{"compound": "anatase (titania)", "system": "substitutional Mn on the Ti site, spin-polarized, total moment 2 μB at charge state +1 and 3 μB at charge state 0", "method": "HISS + one-dimensional multiphonon theory with HSE06 coupling", "remark": "the same atoms are lower as another defect; the spin is unsure; may be a broken-symmetry spin state; other routes probably dominate; such values missed their lab check badly, and real capture can be far faster", "direct multiphonon capture cross-section at 300 K (electron capture at charge +1) [cm²]": 1.9e-21}